Formula & System & Theory & Remark & Result \\
\hline
gaseous Mn(OH)(hfac) & name: (hexafluoroacetylacetonato)(hydroxo)manganese & ωB97M-V//ωB97X-D3(BJ) & not checked against measurements; spin-contaminated & EA_v 1.50 eV; adiabatic electron affinity 2.04 eV; VDE (anion) 2.50 eV \\
gaseous CrO2H(OiPr) & name: hydrido(isopropoxo)dioxochromium & CCSD(T)//ωB97X-D3(BJ) & not checked against measurements; a large triples correction & EA_v 1.57 eV; adiabatic electron affinity 2.32 eV; VDE (anion) 2.70 eV \\
gaseous CoH(iPr-amd) & name: (N,N'-diisopropylacetamidinato)hydridocobalt & ωB97M-V//ωB97X-D3(BJ) & not checked against measurements; the double hybrid and the other functionals disagree & EA_v 0.48 eV \\